FeCl2, sheet, on the lattice of CuCl2 by PBEsol -> mean distance to the nearest neighbour 2.402 Å, height between the outermost atoms 2.682 Å, mean distance from the Fe site to its 4 nearest neighbours 2.402 Å
monoclinic La3AsS3 (P21/m), +1.6% [001] uniaxial strain, lateral dimensions fixed by HSE06 -> mean distance to the nearest neighbour 2.865 Å, shortest distance from La to its first shell of neighbours 2.760 Å, longest distance from La to its first shell of neighbours 3.203 Å
rhombohedral MnHgTe2 (manganese mercury telluride) (R-3m), two-up, two-down spin sequence by PBEsol -> mean distance to the nearest neighbour 2.820 Å
Cu4Hg2SiGeS4Se4 (P1), -2.4% biaxial strain in the (010) plane, other dimensions held by HSE06 -> mean distance to the nearest neighbour 2.274 Å, shortest distance from Hg to its first shell of neighbours 2.535 Å, longest distance from Hg to its first shell of neighbours 2.634 Å
TaPd (P4/nmm), +3% biaxial strain in the (001) plane, other dimensions held by r2SCAN -> mean distance to the nearest neighbour 2.753 Å, shortest distance from Pd to its first shell of neighbours 2.753 Å, longest distance from Pd to its first shell of neighbours 3.390 Å
tetragonal Ni-Cu-Ag-Ga compound Ni6CuAgGa4 (I4/mmm), (100) plane strained biaxially by +3%, remaining dimensions unchanged by r2SCAN -> mean distance to the nearest neighbour 2.483 Å, shortest distance from Ag to its first shell of neighbours 2.652 Å, longest distance from Ag to its first shell of neighbours 3.105 Å
tetragonal Ba2Zr2N5 (barium zirconium nitride) (P4/mmm), same cell size and shape as Ba2Zr2O5 by r2SCAN -> mean distance to the nearest neighbour 2.249 Å, mean distance from the N site to its 2 nearest neighbours 2.112 Å
tetragonal Hf-Os-Co compound Hf5Os4Co (P4/mmm), (001) plane strained biaxially by +3%, remaining dimensions unchanged by PBEsol -> mean distance to the nearest neighbour 2.823 Å, shortest distance from Co to its first shell of neighbours 2.794 Å, longest distance from Co to its first shell of neighbours 2.794 Å
cubic Ag3PSe4 (P-43m), same cell size and shape as Ag3PS4 by r2SCAN -> mean distance to the nearest neighbour 2.301 Å, mean distance from the Se site to its first shell of neighbours 2.178 Å
tetragonal tungsten oxytetrabromide (I4), (001) plane strained biaxially by -2.25%, remaining dimensions unchanged by r2SCAN+rVV10 -> mean distance to the nearest neighbour 2.229 Å, shortest distance from Br to its first shell of neighbours 2.455 Å, longest distance from Br to its first shell of neighbours 2.455 Å
TeO2 (C2/c), +4.5% shear strain between [100] and [010] by HSE06+D3 -> mean distance to the nearest neighbour 1.904 Å, shortest distance from O to its first shell of neighbours 1.900 Å, longest distance from O to its first shell of neighbours 2.080 Å
MnCoSb3 (Cmmm), on the lattice of MnCoBi3 by rev-vdW-DF2 -> mean distance to the nearest neighbour 2.636 Å, mean distance from the Sb site to its first shell of neighbours 2.663 Å
cubic Mn4C (manganese carbide) (Pm-3m), same cell size and shape as Mn4N by r2SCAN -> mean distance to the nearest neighbour 2.157 Å, mean distance from the C site to its 6 nearest neighbours 1.992 Å
orthorhombic Ta-Rh-Co-Pt compound TaRhCoPt (Pmmm), +1% [001] uniaxial strain, lateral dimensions fixed by PBEsol -> mean distance to the nearest neighbour 2.673 Å, shortest distance from Ta to its first shell of neighbours 2.673 Å, longest distance from Ta to its first shell of neighbours 2.731 Å
tetragonal Ti2Fe2Ir2SnAl (P-4m2), -3% [110] uniaxial strain, lateral dimensions fixed by r2SCAN -> mean distance to the nearest neighbour 2.589 Å, shortest distance from Fe to its first shell of neighbours 2.579 Å, longest distance from Fe to its first shell of neighbours 3.265 Å
tetragonal RbCo2Se2 (rubidium cobalt selenide) (I4/mmm), same cell size and shape as CsCo2Se2 by PBEsol -> mean distance to the nearest neighbour 2.565 Å, mean distance from the Rb site to its 20 nearest neighbours 3.794 Å
Al2TeO6 (P-31m), +3% biaxial strain in the (11-20) plane, other dimensions held by HSE06 -> mean distance to the nearest neighbour 1.912 Å, shortest distance from Al to its first shell of neighbours 1.903 Å, longest distance from Al to its first shell of neighbours 1.943 Å
CsKAs3 (Fmmm), on the lattice of CsKSb3 by r2SCAN -> mean distance to the nearest neighbour 2.984 Å, mean distance from the As site to its 2 nearest neighbours 2.414 Å
tetragonal W-Ti compound WTi8 (I4/mmm), same cell size and shape as WMo8 by r2SCAN -> mean distance to the nearest neighbour 2.678 Å, mean distance from the Ti site to its 8 nearest neighbours 2.741 Å
monoclinic Y2Cr2B3 (yttrium chromium boride) (C2/m), same cell size and shape as Y2Cr2C3 by r2SCAN -> mean distance to the nearest neighbour 2.085 Å, mean distance from the B site to its first shell of neighbours 1.955 Å
TaFe2Al (P4/mmm), on the lattice of VFe2Al by r2SCAN -> mean distance to the nearest neighbour 2.445 Å, mean distance from the Ta site to its 8 nearest neighbours 2.479 Å
monoclinic ZrSnSe4 (zirconium tin selenide) (P2/m), same cell size and shape as ZrPtSe4 by r2SCAN+D3(BJ) -> mean distance to the nearest neighbour 2.661 Å, mean distance from the Sn site to its 6 nearest neighbours 2.679 Å
cubic germanium ditelluride (Pa-3), same cell size and shape as PbTe2 by r2SCAN -> mean distance to the nearest neighbour 2.955 Å, mean distance from the Ge site to its 6 nearest neighbours 3.270 Å
hexagonal tungsten diselenide (P-6m2), sheared by +1.8% between the [11-20] and [1-100] axes by r2SCAN+rVV10 -> mean distance to the nearest neighbour 2.527 Å, shortest distance from Se to its first shell of neighbours 2.527 Å, longest distance from Se to its first shell of neighbours 2.541 Å